Simulation summary

compound & theory & remark & harmonic-oscillator adsorption free energy at 10 Pa, 200 °C [eV] & harmonic-oscillator adsorption free energy at 10 Pa, 300 °C [eV] & harmonic-oscillator adsorption free energy at 10 Pa, 400 °C [eV] \\
\hline
HCHO* on the Mo/N-terminated β-Mo$_{2}$N(001) surface & r2SCAN+rVV10//rev-vdW-DF2 & the same calculation in rev-vdW-DF2 missed its lab check on binding energies & -1.26 & -0.99 & -0.73 \\
adsorbed SiHCl$_{3}$ on the Ru/Si-terminated (110) surface of CsCl-type RuSi & r2SCAN+rVV10//rev-vdW-DF2 & the same calculation in rev-vdW-DF2 missed its lab check on binding energies; some starts fell apart, so it may be short-lived & 0.67 & 0.91 & 1.14 \\
HCHO on Pt(111) & rev-vdW-DF2 & this method missed its lab check on binding energies & 0.61 & 0.87 & 1.13 \\
HCN on Ir(211) & r2SCAN+rVV10//rev-vdW-DF2 & the same calculation in rev-vdW-DF2 missed its lab check on binding energies & -1.08 & -0.84 & -0.60 \\
AlCl(ads) on Al$_{3}$Ta(110) with Al termination & optB88-vdW//rev-vdW-DF2 & the same calculation in rev-vdW-DF2 missed its lab check on binding energies; some starts fell apart, so it may be short-lived & -0.23 & 0.00 & 0.23 \\
WF3 adsorbed on W(110) & optB88-vdW//rev-vdW-DF2 & the same calculation in rev-vdW-DF2 missed its lab check on binding energies & -3.94 & -3.65 & -3.36 \\
CH$_{3}$C(CH$_{2}$)OH on Rh(211) & RPBE//rev-vdW-DF2 & the same calculation in rev-vdW-DF2 missed its lab check on binding energies & 0.62 & 0.89 & 1.15 \\
BHBr$_{2}$ on Mo(110) & rev-vdW-DF2 & this method missed its lab check on binding energies; some starts fell apart, so it may be short-lived & -1.49 & -1.22 & -0.96 \\